Calculated properties

LDA gives the tetragonal polymorph of HfO2 (P42/nmc) with 3.12% of its cation sites taken by Y and 3.12% by Nb (zero stress, one Hf30YNbO64 special quasirandom structure (SQS)) (remark: the same calculation in r2SCAN+rVV10 missed its lab check) an energy relative to the polar o-phase (Pca2_1) of 57.6 meV per formula unit.
r²SCAN predicts that Hf0.5Zr0.5O2:Ta,N (P21/c monoclinic) with 3.12% cation-site Ta and 1.56% anion-site N (zero stress, one Zr16Hf15TaO63N special quasirandom structure (SQS)) (remark: not checked against measurements) has an energy relative to the polar o-phase (Pca2_1) of -58.4 meV per formula unit.